Simulation summary

BClF4O2 (space group Cc) / r2SCAN+rVV10 / distance to the convex hull: 0.0 meV per atom / cohesive energy (E_coh): 3.82 eV atom⁻¹ / calculated density: 2.57 g/cc